Simulation summary

## BaCuLaSe3 (#62)
HSE06 results
calculated largest energy gap near the Fermi level: 1.982 eV
calculated energy separation between the highest filled and lowest empty states: 1.982 eV

## Fe2PdAl2B2 (Cmmm), (100) surface, 5.8 Å film
HSE06 results
D(E) averaged from about 0.2 eV below to about 0.2 eV above E_F: 0.239 states/eV per atom
spin polarization ratio near the Fermi energy: -7.04 %
largest single-site spin moment (m_max): 2.613 μ_B

## Sc2Se3 (R-3m)
rVV10 results
CBM effective mass: 0.63 m_e

## IN3Rb2 (100) (#127), film thickness 6.2 Å
PBEsol results
calculated band gap: 4.0 eV